Computed values

Sn6SiGe3 (R3m) | PET-OMAD-S (machine-learned potential) | shear sound speed (polycrystalline) 2.004 km/s | θD from elastic constants 216.0 K
rhombohedral NiAg2Cu5 (R3m, No. 160), lithium on the copper site (Li_Cu) (site 2 of 5), Li doping level: 5% | DFT (r2SCAN) | near-Fermi-level density of states (DOS, window half-width ≈ 0.4 eV) 0.412 states/eV per atom | spin polarization P close to the Fermi level -26.41 % | maximum site-projected spin moment 0.523 μ_B
monoclinic SrAlNbO5 (C2/c, No. 15), tantalum on the niobium site (Ta_Nb), 1 of 4 replaced | DFT (PBEsol) | calculated largest energy gap near the Fermi level 3.407 eV | calculated energy of the lowest unoccupied state relative to the highest occupied state 3.407 eV
rhombohedral CaHgI2(11-20) surface (R-3m, No. 166), 19.7-Å-thick slab | DFT (r2SCAN) | surface energy σ 0.21 J/m²
monoclinic Zr2Ta2WC5 (C2/m, No. 12), oxygen on the carbon site (O_C) (next to 3 Ta and 3 Zr), 1 of 15 replaced | hybrid DFT (HSE06) | substitution energy E_sub -3.02 eV
SrCa3Au4 (P4/mmm) | DFT (r2SCAN) | near-Fermi-level density of states (DOS, window half-width ≈ 0.4 eV) 0.604 states/eV per atom
orthorhombic VCr3 (Cmcm, No. 63), neutral vacant chromium site (Va_Cr) (next to 4 Cr and 4 V), 32 atoms/cell | MS-B86bl | near-Fermi-level density of states (DOS, window half-width ≈ 0.4 eV) 0.721 states/eV per atom
tetragonal Cu2ZnAlTe4 (I-42m, No. 121) | DFT (r2SCAN) | near-Fermi-level density of states (DOS, window half-width ≈ 0.4 eV) 0.450 states/eV per atom
tetragonal BaZn3Ga (I4mm, No. 107), neutral vacant gallium site (Va_Ga), 25 atoms/cell | r²SCAN+SOC | near-Fermi-level density of states (DOS, window half-width ≈ 0.4 eV) 0.460 states/eV per atom
orthorhombic LaY3In2 (Pmc21, No. 26) | DFT (PBEsol) | cell parameter a 5.381 angstrom | b-axis length 9.412 angstrom | c 6.661 angstrom | density 6.255 g cm⁻³ | mean nearest-neighbour distance 3.169 angstrom | min. internuclear distance 3.055 angstrom
hexagonal Nb2RuCo3 (P63/mmc, No. 194) | PBEsol+DMFT | long-time d-shell moment in the paramagnet (maximum over sites) 0.323 μ_B | maximum instantaneous local moment of a d shell 1.757 μ_B | quasiparticle mass enhancement factor m*/mb 1.416
monoclinic Li2CuRhO4 (P2/m, No. 10), gold on the copper site (Au_Cu), 1 of 4 replaced | DFT (LDA) | near-Fermi-level density of states (DOS, window half-width ≈ 0.4 eV) 0.527 states/eV per atom | spin polarization P close to the Fermi level -12.73 % | net spin magnetic moment per cell 1.335 μ_B | maximum site-projected spin moment 0.406 μ_B
AgRh5Se8 (I-4m2) | DFT (r2SCAN) | cell parameter a 7.385 angstrom | c 10.44 angstrom
monoclinic BiSbSeTe2 (Cm, No. 8), freestanding sheet, 2 layers thick | r²SCAN+D3(BJ) | orientationally averaged effective hole mass (harmonic average) 0.438 mₑ
tetragonal ScZr4N4(001) surface (I4/m, No. 87), 9.1-Å-thick slab | TASK | near-Fermi-level density of states (DOS, window half-width ≈ 0.2 eV) 0.414 states/eV per atom
rhombohedral Sc2Rh4ZnSn(10-10) surface (R-3m, No. 166), 3.8-Å-thick slab | optPBE-vdW | vacuum work function 4.07 eV
tetragonal Fr4NaLi3Te4 (I-42m, No. 121) | DFT (PBEsol) | orientationally averaged effective hole mass (harmonic average) 0.741 mₑ | E_mix (ref. FrNaTe and FrLiTe, both P4/nmm) 8.485 meV per atom
tetragonal CoNi2Cu (P4/mmm, No. 123) | PET-OMat-S (machine-learned potential) | V/N 11.0 Å³/atom
monoclinic Hf3Ta2S2Se8 (Cm, No. 8), neutral vacant hafnium site (Va_Hf) (site 3 of 3), 30 atoms/cell | r²SCAN+D3(BJ) | near-Fermi-level density of states (DOS, window half-width ≈ 0.4 eV) 0.217 states/eV per atom
cubic Sr2Ir2O7 (Fd-3m, No. 227), neutral vacant iridium site (Va_Ir), 44 atoms/cell | DFT (r2SCAN) (remark: doubtful: the cells may be in different spin or electronic states, so their differences needn't come from the stated change) | near-Fermi-level density of states (DOS, window half-width ≈ 0.4 eV) 0.453 states/eV per atom | spin polarization P close to the Fermi level 35.57 % | net spin magnetic moment per cell 5.085 μ_B | maximum site-projected spin moment 0.848 μ_B
orthorhombic AgMnSnSe4 (Imma, No. 74), lead on the silver site (Pb_Ag), 1 of 4 replaced | DFT (PBEsol) | cell parameter a 7.569 angstrom | b-axis length 8.051 angstrom | c 10.90 angstrom | ⟨dNN⟩ (dopant site, 4-fold coordination) 2.774 angstrom | lattice volume change on a per-atom basis 3.703 %
orthorhombic Ba2Si(010) surface (Pnma, No. 62), 5.3-Å-thick slab | DFT (r2SCAN) (remark: doubtful: the result may have an error that comes from the set-up or the analysis) | IP 1.99 eV
orthorhombic Ba2Au3Cu (Fmmm, No. 69), neutral vacant gold site (Va_Au) (site 2 of 2), vs. pure elements, 36 atoms/cell | BEEF-vdW (remark: doubtful: it includes the strain energy of another functional's geometry) | energy of formation 1.14 eV
tetragonal BaAg2Sb2(110) surface (P4/nmm, No. 129), 4.8-Å-thick slab | DFT (PBEsol) | surface energy σ 0.62 J/m²